First-principles data

Within r2SCAN+rVV10, TiN(001) on NiSi(210) (MnP structure) is found to have a work of separation W$_{sep}$ of 1.70 J/m², a work of adhesion (limited to the metal's work of cohesion) of 1.70 J/m², a wetting angle of 93 ° and an interface distance d$_{int}$ of 1.89 Å.